Computed values

| compound | system | functional | remark | result |
|---|---|---|---|---|
| the reaction Rh(CH2CHCH2)(CO)2* → Rh(CO)2* + CH2CHCH2* on Si-terminated MnP-type RhSi(011) (axes b < a < c) precovered with 7.6 CH3 per nm² | 1.58 nm² cell | harmonic transition-state theory on r2SCAN+rVV10//rev-vdW-DF2 | the same calculation in rev-vdW-DF2 missed its lab check on clean surfaces' barriers; the saddle has no imaginary mode on a rigid slab; the layer rearranges into a higher form than its reference, and a lower one may exist; the search may have missed a lower arrangement of the layer; may be too fast, as any rise to the separated fragments isn't counted | log10 of the reaction probability per collision from the gas (300 °C, if the layer doesn't block it) -1.2 |
| amorphous GaZnO_x (Ga/Zn = 1/5) | O atom (bonded to 3 Ga; 3.79 Å from the defect) at interstitial H (charge -1; as a hydroxyl; nearest metals Zn at 2.4 Å, Ga at 2.4 Å, Zn at 2.5 Å, Zn at 2.7 Å and Zn at 2.7 Å) | HSE06 on r2SCAN geometries | such values missed their lab check; a learned potential made the glass; metals trap two of the electrons, and in HSE06 such forms are almost never as stable as charge +1; includes a lasting rearrangement of the glass | quadrupole coupling C_Q of ¹⁷O 5.55 MHz |
| (101) surface of α-cristobalite SiO2 with 4.9 Q³ silanols/nm² | band of the Si-O stretch of OH bonded to Si (mixed with the motion of the slab's own bonds; bend of OH bonded to Si; the higher in wavenumber of 2 such; 7 modes per cell) at the reacting site before the step Zr-O-H* + HfCl4 → Zr-O-HfCl3* + HCl (earlier: ZrCl4 binds at O-H and loses Cl as HCl, then H2O replaces the grafted group's Cl with OH, releasing HCl (three times)), simulation cell of 1.6 nm² | DFT (PBEsol) | not checked against measurements; rough, from few k-points | infrared intensity (per cell, summed over both in-plane directions) 540 km/mol |
| aqueous conversion of [Te(H3SiO4)(OH)3] (seesaw, singlet, ligand bound by 1 O, protonated at O ×3) to [TeO(H3SiO4)(OH)(H2O)2] (square pyramidal, singlet, ligand bound by 1 O, protonated at O ×3) | balanced by liquid water; ligand, in any protonation state: silicate | LC-ωPBE-D3(BJ)/SMD//B3LYP-D4 with no outer waters | not checked against measurements | standard Gibbs energy change at 25 °C 20.1 kJ/mol |